Simulation summary

crystal	space group	experiment	functional	remark	result
KCaAsO4·8H2O	Amm2, No. 38	-	DFT-HSE06	-	calculated least direct gap 6.55 eV
tungsten(V) oxide	Cm, No. 8	-	r²SCAN+U	-	calculated least direct gap 1.17 eV
Ni3TiO5 (nickel titanium oxide)	P3, No. 143	-	r²SCAN+U	-	calculated least direct gap 2.44 eV
Br2Cl4Cs2ErIn	P4/mnc, No. 128	-	DFT-HSE06	4f levels left out	calculated least direct gap 4.16 eV; calculated band gap with spin-orbit coupling 4.06 eV
Tl10Se4S	P4/n	-	HSE06+D3	-	calculated least direct gap 0.37 eV; density 9.04 g/cm³
CsFe3Ti3F22 (cesium iron titanium fluoride)	P1, No. 1	-	r²SCAN+U	-	calculated least direct gap 2.27 eV
TcAs4 (technetium arsenide)	Cc, No. 9	-	DFT-HSE06	-	calculated least direct gap 1.43 eV; calculated band gap with spin-orbit coupling 0.95 eV; density 6.92 g/cm³; energy above competing phases -14 meV/atom
Mg5P2Si	R-3m, No. 166	-	r²SCAN+rVV10	-	calculated least direct gap 1.49 eV
Na4WO5	P21/c	-	DFT-HSE06	-	calculated least direct gap 5.16 eV; calculated band gap with spin-orbit coupling 5.06 eV
GePbTe2	Fd-3m, No. 227	-	DFT-HSE06	-	calculated least direct gap 0.85 eV
Ni2ZrO4 (nickel zirconium oxide)	Pc, No. 7	-	r²SCAN+U	-	calculated least direct gap 2.88 eV
rock-salt RbF	Fm-3m	band gap 10.3 eV (rock salt, mostly low-temperature values)	DFT-HSE06	-	calculated least direct gap 7.78 eV
MnMoBO4	P21	-	DFT-HSE06	-	calculated least direct gap 3.21 eV; density 5.23 g/cm³; energy above competing phases 60 meV/atom
Al6Ga3H4MnO24Rb10	P1, No. 1	-	DFT-HSE06	-	calculated least direct gap 1.55 eV; calculated band gap with spin-orbit coupling 1.52 eV
bismuth sesquioxide	Pnma, No. 62	Bi2O3 (β, tetragonal, P-421c): band gap 2.58 eV	DFT-HSE06	-	calculated least direct gap 2.94 eV
BaNa2O4Si	Pnma, No. 62	-	DFT-r2SCAN	-	calculated least direct gap 4.63 eV